Calculated properties

TPSS predicts that a neutral C antisite on the N site (C_N) in CHf2N [R-3m] (28 atoms/cell) has a density of states within about 0.4 eV of the Fermi energy of 0.218 states/eV per atom.

PBEsol+U predicts that the (11-20) surface of Zn2SeTe [P3m1] (6.2 Å film) has a valence band maximum below the vacuum level of 5.72 eV.

DFT (PBE) gives Heusler LiAg2Sn [Fm-3m] a density of states within about 0.4 eV of the Fermi energy of 0.239 states/eV per atom.

DFT-LDA gives the (100) surface of CaFe2PAs [I4mm] (5.9 Å film) (remark: doubtful) a density of states within about 0.2 eV of the Fermi energy of 0.988 states/eV per atom.

r²SCAN+D3(BJ) predicts that a (110) slab of zincblende AsB (film 11.8 angstroms in thickness) (remark: doubtful: it includes the strain energy of another functional's geometry) has a surface formation energy of 1.84 J/m².

DFT (PBE) predicts that a (010) slab of AsCs2PZr [Immm] (film 10.7 angstroms in thickness) has a surface formation energy of 0.23 J/m².

DFT (PBE) gives a neutral Au antisite on the Mg site (Au_Mg) in CsCl-type AuMg (32-atom supercell, Mg-rich conditions) a defect formation enthalpy ΔH_f of 2.06 eV.

DFT (PBE) predicts that a (010) slab of AsNbPTa [Imm2] (film 6.9 angstroms in thickness) has a density of states within about 0.2 eV of the Fermi energy of 0.527 states/eV per atom.

r2SCAN meta-GGA predicts that a (11-20) slab of AlO3Y [R-3c] (film 10.5 angstroms in thickness) has a surface formation energy of 1.53 J/m².

Experimentally, As2Te3 (C2/m) has an electron mass of 0.36 m_e (300 K). r²SCAN+D3(BJ) predicts that As2Te3 [C2/m] (remark: doubtful: the gap is so narrow that the bands may be inverted) has a conduction-band effective mass of 0.16 m_0.

rev-vdW-DF2 predicts that a free-standing 2D crystal of MoSeTe [C2/m] (layer count 1) has a ΔE_f of -0.37 eV atom⁻¹.

HSE06@PBE gives a (100) slab of Al3AsP2 [Imm2] (film 11.8 angstroms in thickness) an E_vac − E_CBM of 4.14 eV.

PW91 predicts that a (11-20) slab of theta-NTa [P-6m2] (film 7.3 angstroms in thickness) has a density of states within about 0.2 eV of the Fermi energy of 0.517 states/eV per atom.

DFT (PBEsol) gives a (101) slab of AuZr2 [I4/mmm] (film 12.6 angstroms in thickness) a surface formation energy of 1.93 J/m².

DFT-LDA gives a (001) slab of HfOS [P2_13] (film 5.6 angstroms in thickness) a valence band maximum below the vacuum level of 5.89 eV.

DFT (PBEsol) predicts that N substituting for O (N_O) (next to 1 Mg and 3 Zn) in ordered Mg0.5Zn0.5O [Pmn2_1] (12.5% N doping, +1% biaxial strain in the (001) plane ({100} in the parent tetragonal cell)) has a lattice constant a of 3.301 Å, a cell length b of 5.527 Å, a c-axis lattice parameter of 5.474 Å, an average distance from the dopant site to its 4 nearest neighbors of 1.983 Å and an atomic volume change ΔΩ/Ω_0 of 0.384 %.

DFT (PBEsol) gives a neutral O vacancy defect (Va_O) (3-fold site) in orthorhombic O5V2 [Pmmn] (28 atoms/cell) an average nearest-neighbor outward relaxation at the defect site of -0.057 Å and a maximum atomic displacement in the host lattice of 2.642 Å.

MACE-MPA-0 (machine-learned potential) gives ordered Ge1.5Si1.5N4 [Cc] a bulk elastic modulus of 183 GPa.

DFT (PBEsol) predicts that neutral interstitial Ge (Ge_i) in ordered MoSi0.5Ge1.5 [Pmc2_1] (24 atoms/cell) has a density of states within about 0.4 eV of the Fermi energy of 0.334 states/eV per atom.

r2SCAN meta-GGA predicts that the (010) surface of monoclinic NaOH [P21/m] (15.2 Å film) has a valence band maximum below the vacuum level of 4.20 eV.

r2SCAN meta-GGA gives a (11-20) slab of AsGaInN [R3m] (film 5.6 angstroms in thickness) (remark: doubtful: it includes the strain energy of another functional's geometry) a surface formation energy of 0.24 J/m².

PBE+D3(BJ) gives a free-standing 2D crystal of CdO4Sn3 (remark: doubtful: the average over energy may be far from the value at the Fermi level itself, and can even change the other way) a density of states within about 0.4 eV of the Fermi energy of 0.004 states/eV per atom.

DFT (PBE) gives a thin (100)-oriented layer of O2Si (thickness of about 8 Å, with substitution of the outermost O by Se) (remark: doubtful) a vacuum work function of 3.54 eV.

Experimentally, bulk InSe (rhombohedral, R3m) has a smallest direct gap of 1.35 eV. r2SCAN meta-GGA predicts that a free-standing 2D crystal of γ-InSe [R3m] (2 ML) has a calculated minimum direct band gap of 1.517 eV.